First-principles data

NiRu3 (C2/m); hybrid DFT (HSE06); mean atomic volume: 12.7 Å3/atom
tetragonal HfTi₅N₆ (hafnium titanium nitride) (P4/mmm); r²SCAN+SOC; average DOS within approximately ±0.4 eV of the Fermi level: 0.386 states/eV per atom
trigonal PbSiTeO₆ (P312); DFT (PBEsol); elastic constant C13: 64.29 GPa; elastic constant C33: 139.3 GPa; elastic constant C44: 44.69 GPa; Poisson's ratio ν_H in the Hill approximation: 0.296; isotropic aggregate V_P: 5.512 km s⁻¹; polycrystalline transverse sound velocity: 2.969 km s⁻¹
rhombohedral Te₂Se (R3m), (0001) plane strained biaxially by -2.4%; r²SCAN+D3(BJ); unit-cell parameter a: 3.966 Å; lattice parameter c: 19.76 Å; calculated density: 6.186 g/cm3; mean nearest-neighbour (NN) spacing: 2.877 Å; shortest Te–neighbor distance in the first coordination shell: 2.823 Å; distance from Te to its farthest first-shell neighbor: 2.984 Å
triclinic CsSiS₃ (P1̄); hybrid DFT (HSE06); theoretical minimum direct energy gap: 3.517 eV
tetragonal Mg₄ZnS₅ (magnesium zinc sulfide) (I4̄m2); SCAN+rVV10; mean atomic volume: 21.7 Å3/atom
cubic NbCoSi (niobium cobalt silicide) (F4̄3m); DFT (PBEsol); elastic constant C44: 114.6 GPa; Poisson's ratio ν_H in the Hill approximation: 0.268; isotropic aggregate V_P: 7.255 km s⁻¹; polycrystalline transverse sound velocity: 4.085 km s⁻¹; elastic-constant Debye temperature T_D: 555.5 K
orthorhombic intermetallic PtPd₂Cu (Cmmm); DFT (r2SCAN); ΔH_f: -0.11 eV atom⁻¹
tetragonal intermetallic Ti₃Nb₂Cu (P4/mmm); LDA (VWN); theoretical energy gap: 0.00 eV
monoclinic MnSbO₂I (P2₁/m); hybrid DFT (HSE06) (remark: not the ground state); polycrystalline transverse sound velocity: 1.763 km s⁻¹; elastic-constant Debye temperature T_D: 209.4 K
Co3Pt (Pm-3m); MACE-MPA-0 (machine-learned potential) (remark: without LO-TO splitting); highest optical phonon frequency at Γ: 191 cm-1
Al2SbBi (I-42d); DFT (PBEsol); lowest ω_opt(Γ) (< 0 if imaginary): 46.17 cm-1
tetragonal SnHgAgCuS₄ (I4̄), (001) plane strained biaxially by +2.25%; DFT (PBEsol); lowest ω_opt(Γ) (< 0 if imaginary): 34.02 cm-1
rhombohedral Cd₂HgZnTe₄ (cadmium mercury zinc telluride) (R3m); DFT (r2SCAN); theoretical minimum direct energy gap: 0.642 eV
tetragonal LaHfGe (lanthanum hafnium germanide) (P4/nmm); hybrid DFT (HSE06); ΔH_f: -0.67 eV atom⁻¹
tetragonal CdAgNaSiO₄ (I4̄); hybrid DFT (HSE06); ΔH_f: -1.72 eV atom⁻¹